First-principles data

Compound	Functional	Shortest distance to an Te atom at the transition state of the lowest-barrier hop [Å]	Δz from the clean surface's topmost atom, at the saddle point of the hop with the lowest activation energy [Å]	q_Bader at the saddle point of the easiest hop [e]	Unsigned Hirshfeld spin moment of the adatom in the transition state for the easiest hop [μB]
isolated Zn atom on a single MoTe2 layer	r²SCAN+rVV10	3.49	2.98	0.03	0.00